Calculated properties

Task: estimate the SevenNet-l3i5 (machine-learned potential) result for Nb₂TaSiC₄ (P3m1, no. 156) (20% unlike-species pairs, P3m1 ordering).
Answer: energy relative to the P3m1 order with 40% unlike pairs -14.59 meV/atom

Task: estimate the DFT-LDA result for In4NP2Sb (P3m1) (P3m1 order with 20% unlike pairs) (remark: doubtful: it includes the strain energy of another functional's geometry).
Answer: energy relative to the P3m1 order with 40% unlike pairs -0.439 meV/atom